Simulation summary

- gas-phase reaction GaH2(NHtBu) → GaH2(NH2) + Me2C=CH2: CCSD(T)//PBE0-D3(BJ) (remark: not checked against measurements) activation enthalpy at 298 K (one step) 310.7 kJ/mol
- the gas-phase silylation Ni(CH2CHCH2)Cp + SiH4 → Ni(SiH3)Cp + CH3CHCH2: r²SCAN-D4//ωB97X-D3(BJ) (remark: not checked against measurements) activation enthalpy at 298 K (from separated reactants, triplet path) 107.0 kJ/mol
- gas-phase reaction AlH(CH3)F → Al(CH3) + HF: r²SCAN-D4//PBE0-D3(BJ) (remark: the same calculation in ωB97M-V missed its lab check on main-group barriers; the saddle lies below the separated products) activation enthalpy at 298 K (one step) 314.9 kJ/mol
- gas-phase reaction B(NEt2)3 → BH(NEt2)2 + EtN=CHMe: PBE0-D3(BJ) (remark: not checked against measurements) activation enthalpy at 298 K (one step) 272.4 kJ/mol, activation entropy at 298 K and 1 bar (one step) 17 J/(mol K)
- the gas-phase reaction BCl2(NEtMe) → BHCl2 + MeN=CHMe: r²SCAN-D4//PBE0-D3(BJ) (remark: not checked against measurements) activation enthalpy at 298 K (one step) 230.9 kJ/mol
- gas-phase reaction Cu(NEt2) → Cu(NHEt) + C2H4: ωB97M-V//PBE0-D3(BJ) (remark: not checked against measurements; the program warned about an electronic state) activation enthalpy at 298 K (one step) 235.6 kJ/mol, Gibbs energy of activation at 298 K and 1 bar (one step) 235 kJ/mol, Gibbs energy of activation at 500 K and 1 bar (one step) 235 kJ/mol, Gibbs energy of activation at 700 K and 1 bar (one step) 234 kJ/mol
- gas-phase reaction SiH3(iPr) → SiH2 + C3H8: PBE0-D3(BJ) (remark: the same calculation in ωB97M-V missed its lab check) activation enthalpy at 298 K (one step) 268.7 kJ/mol, activation entropy at 298 K and 1 bar (one step) 4 J/(mol K)
- the gas-phase silylation TiCl4 + Si2H6 → Ti(SiH3)Cl3 + SiH3Cl: CCSD(T)//ωB97X-D3(BJ) (remark: not checked against measurements; its basis overbinds saddles with such heavy atoms, so the barrier is probably too low) activation enthalpy at 298 K (from separated reactants, singlet path) 179.2 kJ/mol
- the gas-phase reaction SiMe3(OMe) + NH3 → SiMe3(NH2) + MeOH: ωB97M-V//PBE0-D3(BJ) (remark: not checked against measurements; the barrier from the reactants' complex may be much higher) activation enthalpy at 298 K (one step, from separated reactants) 142.5 kJ/mol, Gibbs energy of activation at 298 K and 1 bar (one step, from separated reactants) 189 kJ/mol, Gibbs energy of activation at 500 K and 1 bar (one step, from separated reactants) 221 kJ/mol, Gibbs energy of activation at 700 K and 1 bar (one step, from separated reactants) 253 kJ/mol
- gas-phase reaction Al(N(CH3)2)3 → AlH(N(CH3)2)2 + CH3NCH2: r²SCAN-D4//PBE0-D3(BJ) (remark: the same calculation in ωB97M-V missed its lab check on main-group barriers; the saddle lies below the separated products) activation enthalpy at 298 K (one step) 165.6 kJ/mol
- gas-phase reaction Nb(OtBu)5 + H2O → Nb(OH)(OtBu)4 + tBuOH: r²SCAN-D4//PBE0-D3(BJ) (remark: not checked against measurements; the saddle lies below the separated products; the reactants first form a complex; the barrier from the reactants' complex may be much higher) activation enthalpy at 298 K (one step, from separated reactants) -28.3 kJ/mol
- gas-phase oxidative addition Rh(acac) + N2H4 → Rh(acac)(NH2)2, acac: acetylacetonate: r²SCAN-D4//ωB97X-D3(BJ) (remark: the same calculation in ωB97M-V missed its lab check on activation energies; a ground state's spin is unsure) activation enthalpy at 298 K (from separated reactants, triplet path) -48.0 kJ/mol
- gas-phase reaction SiH3(NiPr2) → SiH4 + iPrN=CMe2: ωB97M-V//PBE0-D3(BJ) in PySCF (remark: not checked against measurements) activation enthalpy at 298 K (one step) 291.5 kJ/mol
- the gas-phase reaction Ta(NtBu)(NEt2)3 → Ta(NtBu)H(NEt2)2 + EtN=CHMe: ωB97M(2)//PBE0-D3(BJ) (remark: not checked against measurements) activation enthalpy at 298 K (one step) 167.3 kJ/mol
- homogeneous gas reaction in which Al(C₂H₅)₃ and SiH₂Cl₂ swap ligands to yield Al(C₂H₅)₂Cl and SiH₂ClCH₂CH₃: r²SCAN-D4//ωB97X-D3(BJ) (remark: not checked against measurements) activation enthalpy at 298 K (from separated reactants, singlet path) 37.1 kJ/mol
- gas-phase reaction VO(OiPr)3 + HF → VOF(OiPr)2 + iPrOH: ωB97M-V//PBE0-D3(BJ) (remark: not checked against measurements; the barrier from the reactants' complex may be much higher) activation enthalpy at 298 K (one step, from separated reactants) 16.0 kJ/mol, Gibbs energy of activation at 298 K and 1 bar (one step, from separated reactants) 56 kJ/mol, Gibbs energy of activation at 500 K and 1 bar (one step, from separated reactants) 84 kJ/mol, Gibbs energy of activation at 700 K and 1 bar (one step, from separated reactants) 112 kJ/mol
- gas-phase reaction Ni(CH2CHCH2)Cp → NiHCp + CH2CCH2: r²SCAN-D4//PBE0-D3(BJ) (remark: the same calculation in ωB97M-V missed its lab check on main-group barriers; the saddle lies below the separated products; a bond opens before this saddle, over an unknown barrier; the products need a change of spin) activation enthalpy at 298 K (one step) 129.3 kJ/mol
- gas-phase reaction Sc(Me-amd)3 → Sc(Me-amd)2(CH3) + CH3NCNCH3, Me-amd: N,N'-dimethylacetamidinate: r²SCAN+rVV10//PBE0-D3(BJ) (remark: the same calculation in ωB97M-V missed its lab check on main-group barriers; the saddle lies below the separated products; a bond opens before this saddle, over an unknown barrier) activation enthalpy at 298 K (one step) 231.5 kJ/mol
- gas-phase reaction TiCp(OMe)3 + H2O → TiCp(OH)(OMe)2 + MeOH: r²SCAN-D4//PBE0-D3(BJ) (remark: not checked against measurements; the barrier from the reactants' complex may be much higher) activation enthalpy at 298 K (one step, from separated reactants) 16.6 kJ/mol
- gas-phase reaction WF6 + Si(OH)2(OSiH3)2 → W(OSi(OH)(OSiH3)2)F5 + HF, second reactant: a molecular model of a geminal silanol; surface modeled: silica: ωB97M-V//ωB97X-D3(BJ) (remark: not checked against measurements) activation enthalpy at 298 K (from separated reactants, singlet path) 51.8 kJ/mol
- gas-phase reaction Si(CH3)3(OCH3) + SiF(OH)(OSiH3)2 → Si(CH3)3(OSiF(OSiH3)2) + CH3OH, second reactant: a molecular model of a silanol beside a fluoride; surface modeled: silica: ωB97M-V//ωB97X-D3(BJ) (remark: not checked against measurements) activation enthalpy at 298 K (from separated reactants, singlet path) 85.0 kJ/mol
- gas-phase reaction MoHCl3 → MoCl2 + HCl: PBE0-D3(BJ) (remark: not checked against measurements; the products need a change of spin) activation enthalpy at 298 K (one step) 249.0 kJ/mol, activation entropy at 298 K and 1 bar (one step) 29 J/(mol K)
- gas-phase formation of Rh(CH₂CHCH₂)₂(SiH₃) and SiH₃CH₂CHCH₂ from Rh(CH₂CHCH₂)₃ and Si₂H₆ by silylation: ωB97M-V//ωB97X-D3(BJ) (remark: not checked against measurements) activation enthalpy at 298 K (from separated reactants, singlet path) 38.2 kJ/mol
- the gas-phase reaction BCl2(NHtBu) → BCl2(NH2) + Me2C=CH2: CCSD(T)//PBE0-D3(BJ) (remark: not checked against measurements) activation enthalpy at 298 K (one step) 307.8 kJ/mol